First-principles data

We ran r2SCAN on a neutral aluminum monovacancy (8-fold site) in RuNi4Al5 (space group P4/m) (periodic cell with 30 atoms) and found that its DOS near E_F (about ±0.4 eV) is 0.453 states/eV per atom.